| Compound | Symmetry | Theory | Volume [A^3/atom] |
|---|---|---|---|
| Zr3WRu2Si3 | Amm2, no. 38 | PBE | 16.3 |
| B2 MgSc | Pm-3m, no. 221 | SevenNet-0 (machine-learned potential) | 23.3 |
| HgZnSeTe | P3m1, no. 156 | PET-OMAD-S (machine-learned potential) | 28.3 |
| Mg2SnO4 | Pbam, no. 55 | PET-OMat-S (machine-learned potential) | 11.5 |